Computed values

We ran LAK + Boltzmann transport with a constant mean free path on hexagonal Lu5Pt3 (space group P6_3/mcm) (r2SCAN structure) (remark: the same calculation in r2SCAN missed its lab check) and found that its single-band carrier concentration at 295 K from the absolute value of the mean RH is 11.7 ×10²² cm⁻³ and its ratio of Hall mobility to mean free path (in nm) at 295 K is 0.296 cm²/Vs.
We ran PBEsol + Boltzmann transport with a constant mean free path on Ni8Bi8SI (space group P4) (r2SCAN structure) (remark: the same calculation in r2SCAN missed its lab check; so anisotropic that a polycrystal's value can lie far from the mean) and found that its single-band carrier concentration at 295 K from the absolute value of the mean RH is 1.80 ×10²² cm⁻³ and its ratio of Hall mobility to mean free path (in nm) at 295 K is 1.24 cm²/Vs.
We ran PBEsol + Boltzmann transport with a constant mean free path on cubic Pt3O4 (space group Pm-3n) (r2SCAN structure) (remark: the same calculation in r2SCAN missed its lab check) and found that its single-band carrier concentration at 295 K from the absolute value of the mean RH is 7.00 ×10²² cm⁻³ and its ratio of Hall mobility to mean free path (in nm) at 295 K is 0.529 cm²/Vs.
When orthorhombic BaPdSb2 (space group Cmcm) (r2SCAN structure, axes a < c < b) is calculated with HSE06 + Boltzmann transport with a constant mean free path (remark: the same calculation in r2SCAN missed its lab check; without dispersion, so weakly bound layers or chains may lie too far apart; so anisotropic that a polycrystal's value can lie far from the mean), the single-band carrier concentration at 295 K from the absolute value of the mean RH is 0.784 ×10²² cm⁻³ and the ratio of Hall mobility to mean free path (in nm) at 295 K is 2.67 cm²/Vs.
When Ca7Ni4Sn13 (space group P4/m) (r2SCAN structure) is calculated with HSE06 + Boltzmann transport with a constant mean free path (remark: the same calculation in r2SCAN missed its lab check; so anisotropic that a polycrystal's value can lie far from the mean), the single-band carrier concentration at 295 K from the absolute value of the mean RH is 0.424 ×10²² cm⁻³ and the ratio of Hall mobility to mean free path (in nm) at 295 K is 5.09 cm²/Vs.
When monoclinic Zr7As4 (space group C2/m) (r2SCAN structure, axes b < c < a) is calculated with LAK + Boltzmann transport with a constant mean free path (remark: the same calculation in r2SCAN missed its lab check; so anisotropic that a polycrystal's value can lie far from the mean), the single-band carrier concentration at 295 K from the absolute value of the mean RH is 3.36 ×10²² cm⁻³ and the ratio of Hall mobility to mean free path (in nm) at 295 K is 0.640 cm²/Vs.
We ran r2SCAN+SOC + Boltzmann transport with a constant mean free path on tetragonal RuSn2 (space group I4/mcm) (r2SCAN structure) (remark: the same calculation in r2SCAN missed its lab check) and found that its single-band carrier concentration at 295 K from the absolute value of the mean RH is 3.86 ×10²² cm⁻³ and its ratio of Hall mobility to mean free path (in nm) at 295 K is 1.44 cm²/Vs.
We ran HSE06 + Boltzmann transport with a constant mean free path on LuRhIn (space group Pnma) (r2SCAN structure, axes b < a < c) (remark: the same calculation in r2SCAN missed its lab check; so anisotropic that a polycrystal's value can lie far from the mean) and found that its single-band carrier concentration at 295 K from the absolute value of the mean RH is 1.87 ×10²² cm⁻³ and its ratio of Hall mobility to mean free path (in nm) at 295 K is 1.89 cm²/Vs.
We ran r2SCAN + Boltzmann transport with a constant mean free path on tetragonal Pt2CuIn (space group P4/mmm) (r2SCAN structure) (remark: this method missed its lab check) and found that its single-band carrier concentration at 295 K from the absolute value of the mean RH is 1.68 ×10²² cm⁻³ and its ratio of Hall mobility to mean free path (in nm) at 295 K is 2.44 cm²/Vs.
When tetragonal Pt5ZnP (space group P4/mmm) (r2SCAN structure) is calculated with PBEsol + Boltzmann transport with a constant mean free path (remark: the same calculation in r2SCAN missed its lab check), the single-band carrier concentration at 295 K from the absolute value of the mean RH is 1.47 ×10²² cm⁻³ and the ratio of Hall mobility to mean free path (in nm) at 295 K is 2.89 cm²/Vs.
We ran r2SCAN+SOC + Boltzmann transport with a constant mean free path on hexagonal Laves phase LuRe2 (r2SCAN structure) (remark: the same calculation in r2SCAN missed its lab check; the mean Hall coefficient's sign depends on the scattering that is assumed) and found that its single-band carrier concentration at 295 K from the absolute value of the mean RH is 11.6 ×10²² cm⁻³ and its ratio of Hall mobility to mean free path (in nm) at 295 K is 0.369 cm²/Vs.
When orthorhombic YVB4 (space group Pbam) (r2SCAN structure, axes c < a < b) is calculated with LAK + Boltzmann transport with a constant mean free path (remark: the same calculation in r2SCAN missed its lab check; so anisotropic that a polycrystal's value can lie far from the mean), the single-band carrier concentration at 295 K from the absolute value of the mean RH is 0.704 ×10²² cm⁻³ and the ratio of Hall mobility to mean free path (in nm) at 295 K is 2.11 cm²/Vs.
We ran HSE06 + Boltzmann transport with a constant mean free path on LaAl2Ge2 (space group P-3m1) (r2SCAN structure) (remark: the same calculation in r2SCAN missed its lab check; so anisotropic that a polycrystal's value can lie far from the mean) and found that its single-band carrier concentration at 295 K from the absolute value of the mean RH is 1.12 ×10²² cm⁻³ and its ratio of Hall mobility to mean free path (in nm) at 295 K is 3.00 cm²/Vs.
When hexagonal Y5Pt3 (space group P6_3/mcm) (r2SCAN structure) is calculated with r2SCAN+SOC + Boltzmann transport with a constant mean free path (remark: the same calculation in r2SCAN missed its lab check; the mean Hall coefficient's sign depends on the scattering that is assumed; so anisotropic that a polycrystal's value can lie far from the mean), the single-band carrier concentration at 295 K from the absolute value of the mean RH is 2.16 ×10²² cm⁻³ and the ratio of Hall mobility to mean free path (in nm) at 295 K is 1.15 cm²/Vs.
When orthorhombic Rh2B (space group Pnma) (r2SCAN structure, axes b < a < c) is calculated with LAK + Boltzmann transport with a constant mean free path (remark: the same calculation in r2SCAN missed its lab check), the single-band carrier concentration at 295 K from the absolute value of the mean RH is 13.0 ×10²² cm⁻³ and the ratio of Hall mobility to mean free path (in nm) at 295 K is 0.391 cm²/Vs.
When tetragonal V2H (space group I4_1/amd) (r2SCAN structure) is calculated with HSE06 + Boltzmann transport with a constant mean free path (remark: the same calculation in r2SCAN missed its lab check), the single-band carrier concentration at 295 K from the absolute value of the mean RH is 5.21 ×10²² cm⁻³ and the ratio of Hall mobility to mean free path (in nm) at 295 K is 1.51 cm²/Vs.